First-principles data

the aqueous cleavage of the Si-N bond of SiF2-NH in the ring SiF2NH(SiH2NH)2 (a cluster model of silicon nitride) by water (helped by H3PO4), 3 further explicit waters, etchant at 1 mol/L, associative path
functional: LC-ωPBE-D3(BJ)/SMD//B3LYP-D4
remark: this method missed its lab check
Gibbs free energy of intermediate 7 (adduct) relative to the separated reactants at 25 °C: 17.5 kJ/mol
relative free energy of TS7 with respect to the isolated reactants (Si-N bond scission, at 25 °C): 32.7 kJ/mol
Gibbs free energy of the product complex relative to the separated reactants at 25 °C: -32.7 kJ/mol